DFT results

DFT-r2SCAN gives hexagonal B2 Ce1 Ni3 (P6/mmm) a maximum local moment m_max of 0.82 μ_B, a volume magnetization μ0M of 0.22 T and an absolute spin polarisation at the Fermi level of 3 %.